Calculated properties

r2SCAN run on MoTa2Ti (space group #71) finished: elongation of the Wulff shape = 1.02, flatness of the equilibrium crystal shape = 1.04, largest {hkl} Wulff area fraction = 38 %, mean surface energy of the equilibrium morphology = 2.576 J/m², formation energy of a 5 nm nanoparticle = 0.276 eV per atom, Wulff crystal sphericity = 0.96
r2SCAN run on Ti16Na7O32 (space group #121) finished: elongation of the Wulff shape = 1.04, flatness of the equilibrium crystal shape = 1, largest {hkl} Wulff area fraction = 42 %, mean surface energy of the equilibrium morphology = 0.923 J/m², formation energy of a 5 nm nanoparticle = -2.927 eV per atom, Wulff crystal sphericity = 0.92
r2SCAN run on Sc2Ni4Ga3 (space group Cmce) finished: elongation of the Wulff shape = 1.04, flatness of the equilibrium crystal shape = 1.056, largest {hkl} Wulff area fraction = 22 %, mean surface energy of the equilibrium morphology = 1.61 J/m², formation energy of a 5 nm nanoparticle = -0.385 eV per atom, Wulff crystal sphericity = 0.97
r2SCAN run on Al3Zn5Y2 (space group #72) finished: elongation of the Wulff shape = 1.01, flatness of the equilibrium crystal shape = 1.05, mean surface energy of the equilibrium morphology = 1.291 J/m², formation energy of a 5 nm nanoparticle = -0.231 eV per atom, Wulff crystal sphericity = 0.95
r2SCAN+rVV10 run on AgAsS (space group #62) finished: elongation of the Wulff shape = 1.11, flatness of the equilibrium crystal shape = 1.04, largest {hkl} Wulff area fraction = 23 %, mean surface energy of the equilibrium morphology = 0.504 J/m², formation energy of a 5 nm nanoparticle = -0.007 eV per atom
r2SCAN run on NbSi (space group Cmcm) finished: elongation of the Wulff shape = 1.22, flatness of the equilibrium crystal shape = 1.06, largest {hkl} Wulff area fraction = 81 %, mean surface energy of the equilibrium morphology = 1.462 J/m², formation energy of a 5 nm nanoparticle = -0.414 eV per atom, Wulff crystal sphericity = 0.86
r2SCAN+rVV10 run on SnCu2Tl2S4 (space group #72) finished: elongation of the Wulff shape = 1.02, flatness of the equilibrium crystal shape = 1.15, largest {hkl} Wulff area fraction = 23 %, mean surface energy of the equilibrium morphology = 0.376 J/m², formation energy of a 5 nm nanoparticle = -0.346 eV per atom, Wulff crystal sphericity = 0.93
r2SCAN+rVV10 run on Sc2PCl2 (space group #164) finished: elongation of the Wulff shape = 1, flatness of the equilibrium crystal shape = 5.931, largest {hkl} Wulff area fraction = 73 %, mean surface energy of the equilibrium morphology = 0.28 J/m², formation energy of a 5 nm nanoparticle = -2.082 eV per atom, Wulff crystal sphericity = 0.57
r2SCAN+rVV10 run on TcU2 (space group #69) finished: elongation of the Wulff shape = 1.05, flatness of the equilibrium crystal shape = 1.01, largest {hkl} Wulff area fraction = 46 %, mean surface energy of the equilibrium morphology = 2.224 J/m², formation energy of a 5 nm nanoparticle = 0.213 eV per atom, Wulff crystal sphericity = 0.96
r2SCAN run on Ta3Y7O18 (space group #2) finished: elongation of the Wulff shape = 1.099, flatness of the equilibrium crystal shape = 1.11, largest {hkl} Wulff area fraction = 28 %, mean surface energy of the equilibrium morphology = 1.20 J/m², formation energy of a 5 nm nanoparticle = -3.522 eV per atom
r2SCAN+rVV10 run on titanium monoarsenide (space group #194) finished: elongation of the Wulff shape = 1.2, flatness of the equilibrium crystal shape = 1, largest {hkl} Wulff area fraction = 44 %, mean surface energy of the equilibrium morphology = 1.507 J/m², formation energy of a 5 nm nanoparticle = -0.876 eV per atom, Wulff crystal sphericity = 0.94
r2SCAN+rVV10 run on Ga2Sr3O6 (space group #139) finished: elongation of the Wulff shape = 1, flatness of the equilibrium crystal shape = 1.137, largest {hkl} Wulff area fraction = 35 %, mean surface energy of the equilibrium morphology = 1.09 J/m², formation energy of a 5 nm nanoparticle = -2.599 eV per atom, Wulff crystal sphericity = 0.92